{"compound": "ordered AlSb0.5As0.5", "space_group": "P-6m2", "system": "m/n superlattice, m = 1, n = 1", "method": "PET-OMAD-S (machine-learned potential)", "heat of formation [eV/atom]": -0.10}
{"compound": "Co4NNi4", "space_group": "I4/mmm", "system": "m/n superlattice, m = 1, n = 1", "method": "HSE12s", "net magnetization [μB/atom]": 1.19}
{"compound": "GaMgTi", "space_group": "P6_3/mmc", "method": "HSE", "bulk modulus K [GPa]": 93}
{"compound": "Co2ZrSiGe", "space_group": "Cmmm", "system": "1 + 1 superlattice", "method": "PBEsol+DMFT", "max. long-lived d moment (PM state) [Bohr magnetons]": 0.163, "max. instantaneous d moment [Bohr magnetons]": 1.373, "QP mass enhancement": 1.270}
{"compound": "TaTiNbMo3", "space_group": "P2/m", "system": "1 + 1 superlattice", "method": "GGA-PBEsol", "electronic DOS in a window of about ±0.4 eV centered on the Fermi energy [states/eV per atom]": 0.952}
{"compound": "BeCu2Se4Si", "space_group": "Amm2", "method": "DFT-LDA", "electronic DOS in a window of about ±0.4 eV centered on the Fermi energy [states/eV per atom]": 0.223}
{"compound": "KAuAl2O4", "space_group": "P-6m2", "system": "1 + 1 superlattice", "method": "RPA@r²SCAN", "heat of formation [eV/atom]": -2.25}
{"compound": "Fe3AlSi2", "space_group": "P4/mmm", "method": "HSE12", "electronic DOS in a window of about ±0.4 eV centered on the Fermi energy [states/eV per atom]": 0.163}